DFT results

Crystal & Symmetry & Method & Remark & Formation energy from the elements [eV/atom] \\
\hline
Ca$_3$La$_3$AlGa$_2$Si$_3$ & No. 5 & mBEEF & doubtful: it includes the strain energy of another functional's geometry & -0.61 \\